{"compound": "LuLaO2", "space_group": "R-3m", "system": "neutral H at an interstitial site, 28-atom cell", "method": "DFT-r2SCAN", "near-Fermi-level density of states (DOS, window half-width ≈ 0.4 eV) [states/eV per atom]": 0.223}
{"compound": "Sc2GaSn3", "space_group": "I4_1/amd", "system": "(101) facet, 8.2 Å film", "method": "PET-MAD-S 1.6 (machine-learned potential)", "specific surface energy [J/m^2]": 1.1}
{"compound": "BaTaSbO6", "space_group": "P312", "method": "DFT-PBEsol", "polycrystalline P-wave velocity [km s⁻¹]": 4.757, "aggregate shear-wave velocity VS [km s⁻¹]": 2.465, "Debye temperature ΘD from the average sound velocity [K]": 328.4}
{"compound": "Sc10Sb5As3Se2", "space_group": "Pm", "method": "PET-OMAD-S (machine-learned potential)", "aggregate shear-wave velocity VS [km s⁻¹]": 2.856, "Debye temperature ΘD from the average sound velocity [K]": 336.4}
{"compound": "Cd3Zn4O7", "space_group": "R3m", "method": "DFT-HSE06", "calculated maximum gap around the Fermi energy [eV]": 1.254, "calculated ε(lowest unoccupied) − ε(highest occupied) [eV]": 1.254}
{"compound": "Hf3Ni2Ge3", "space_group": "Cmcm", "method": "SevenNet-0 (machine-learned potential)", "formation energy per atom [eV per atom]": -0.7}
{"compound": "CaAuBiSe3", "space_group": "P21/m", "system": "(001) surface, 9.5 Å film", "method": "DFT-r2SCAN", "electron affinity (EA) [eV]": 4.6}
{"compound": "perovskite CdSnO3", "method": "DFT-r2SCAN", "formation energy per atom [eV per atom]": -1.6}
{"compound": "Ca2PbI6", "space_group": "P-31m", "system": "2D slab, 1 layer", "method": "HISS+SOC", "remark": "doubtful", "electron effective mass m* [m_0]": 1.92}
{"compound": "VRhAs", "space_group": "Pnma", "method": "DFT-HSE06", "calculated band gap Eg [eV]": 0.0}
{"compound": "Ga5AlN5P", "space_group": "Cm", "system": "C replacing N (site 4 of 5), 20% C", "method": "PBEsol+D3(BJ)", "remark": "doubtful", "calculated maximum gap around the Fermi energy [eV]": 0.344}
{"compound": "TaRu2Fe", "space_group": "Fm-3m", "system": "(110) facet, 6.5 Å film", "method": "vdW-DF2", "calculated band gap Eg [eV]": 0.0}
{"compound": "CdZnS2", "space_group": "Pmn2_1", "method": "PET-OMat-S+D3(BJ) (machine-learned potential)", "V/N [Å3/atom]": 22}
{"compound": "Pt9AuCu2", "space_group": "P4/mmm", "system": "neutral Pt vacancy (site 2 of 4), 48-atom cell", "method": "DFT-HSE06", "near-Fermi-level density of states (DOS, window half-width ≈ 0.4 eV) [states/eV per atom]": 0.610}
{"compound": "Zn2Sn2P3Sb", "space_group": "C2", "method": "DFT-HSE06", "calculated maximum gap around the Fermi energy [eV]": 1.091, "calculated ε(lowest unoccupied) − ε(highest occupied) [eV]": 1.091}
{"compound": "PdAuBi4", "space_group": "P2_1/c", "method": "vdW-DF2", "calculated band gap Eg [eV]": 0.0}
{"compound": "GeSiCSn", "space_group": "I212121", "system": "neutral Si-on-C antisite, 32-atom cell", "method": "LC-ωPBE", "calculated maximum gap around the Fermi energy [eV]": 4.916, "calculated ε(lowest unoccupied) − ε(highest occupied) [eV]": 4.916}
{"compound": "Mg2SeI2", "system": "sheet", "method": "r²SCAN+D3(BJ)-ATM", "ionization potential [eV]": 6.5}
{"compound": "La3BiSe2", "space_group": "P-3m1", "system": "(10-10) facet, 3.8 Å film", "method": "DFT-r2SCAN", "remark": "doubtful", "near-Fermi-level density of states (DOS, window half-width ≈ 0.2 eV) [states/eV per atom]": 0.157}
{"compound": "BiSbSe2Te", "space_group": "R3m", "method": "rev-vdW-DF2", "V/N [Å3/atom]": 30}
{"compound": "PtPd4", "space_group": "I4/m", "method": "DFT-HSE06", "calculated band gap Eg [eV]": 0.0}
{"compound": "LaC8", "space_group": "P6/mmm", "method": "DFT-HSE06", "V/N [Å3/atom]": 11}
{"compound": "V4Cr3Mo2", "space_group": "Cm", "method": "DFT-PBEsol", "near-Fermi-level density of states (DOS, window half-width ≈ 0.4 eV) [states/eV per atom]": 0.763, "E_mix (ref. V4Mo5 and V4Cr5, both C2/m) [meV atom⁻¹]": 27.90}
{"compound": "NbPt3Al2", "space_group": "P4/mmm", "method": "DFT-PBEsol", "near-Fermi-level density of states (DOS, window half-width ≈ 0.2 eV) [states/eV per atom]": 0.491}
{"compound": "Nb3Se2", "space_group": "I4/mmm", "system": "2D slab, 1 layer", "method": "DFT-r2SCAN", "vacuum work function [eV]": 4.0}
{"compound": "Al4NP3", "space_group": "R3m", "system": "Sb replacing P (site 3 of 3), 1 in 12", "method": "DFT-r2SCAN", "calculated ε(lowest unoccupied) − ε(highest occupied) [eV]": 0.063}
{"compound": "MoPt2SeS4Te", "space_group": "P1", "method": "DFT-r2SCAN", "remark": "doubtful: it includes the strain energy of another functional's geometry", "formation energy per atom [eV per atom]": -0.4}
{"compound": "ScHfIr2", "system": "(100) surface slab, about 9 Å thick ({110} on the underlying cubic axes)", "method": "DFT-PBEsol", "near-Fermi-level density of states (DOS, window half-width ≈ 0.2 eV) [states/eV per atom]": 0.596}
{"compound": "K2PtSe2", "space_group": "C2/m", "method": "DFT-HSE06", "calculated band gap Eg [eV]": 2.0}
{"compound": "MgHfZrPd", "space_group": "P4mm", "system": "(110) surface, 11.5 Å film", "method": "DFT-r2SCAN", "average nearest-neighbor distance ⟨dNN⟩ [Å]": 2.814, "film thickness t from the outermost nuclear positions [Å]": 9.406, "minimum distance between any two atoms [Å]": 2.688}
{"compound": "MgZn6Se5Te2", "space_group": "R3m", "system": "neutral Zn vacancy (site 2 of 6), 42-atom cell", "method": "r²SCAN+D4", "calculated ε(lowest unoccupied) − ε(highest occupied) [eV]": 0.000}
{"compound": "LiCl", "space_group": "P4_2/mnm", "system": "(001) facet, 11.8 Å film", "method": "DFT-HSE06", "average nearest-neighbor distance ⟨dNN⟩ [Å]": 2.314, "film thickness t from the outermost nuclear positions [Å]": 9.884, "minimum distance between any two atoms [Å]": 2.291}